{"compound": "CH3CH(CH3)OH on Al-terminated γ-TiAl(110)", "method": "r2SCAN+rVV10//rev-vdW-DF2", "remark": "the same calculation in rev-vdW-DF2 missed its lab check; the slab's lower magnetic state isn't used", "adsorption energy E_ads (negative = bound) [eV]": -0.94, "formation energy (gas-phase references: CH4, H2O, H2) [eV]": 1.44}
{"compound": "Pt(MeCp)Me3 adsorbed on bare Si0.5Ge0.5(100), with buckled dimers (p(2×2))", "system": "non-dissociative adsorption, θ = 0.82 nm⁻²", "method": "rev-vdW-DF2//r2SCAN+rVV10", "remark": "the same calculation in r2SCAN+rVV10 missed its lab check; partly dissociated, with a bond stretched by over 18%; one random arrangement of the alloy; at best metastable, as a reacted form is lower in r2SCAN+rVV10", "adsorption energy (negative if bound) [eV]": -1.58}